Computed values

Formula, System, Method, Remark, Result
a-InZnO (In:Zn = 5:1), nearest metal to an H on metal at interstitial H (charge -1), r2SCAN ΔSCF, not checked against measurements; a learned potential made the glass; some sites include a lasting rearrangement of the glass; most sites probably have a lower form, 1-standard-deviation spread of the Zn 2p XPS chemical shift over the 5 sites at which that atom is zinc 0.16 eV
a-InZnO (In:Zn = 1:2), metal atom (of those within 4 Å) whose 1s level changes most at an O vacancy (charge +2), LAK ΔSCF on r2SCAN geometries, not checked against measurements; a learned potential made the glass; some sites include a lasting rearrangement of the glass, 1-standard-deviation spread of the Zn 2p XPS chemical shift over the 22 sites at which that atom is zinc 0.35 eV